Simulation summary

We ran r2SCAN on intermetallic Cr5Rh (#65) and found that its absorption of a small sphere in water (400 to 700 nm) is 11 μm²/μm³ and its absorption of a small sphere in water (700 to 1350 nm) is 3.9 μm²/μm³.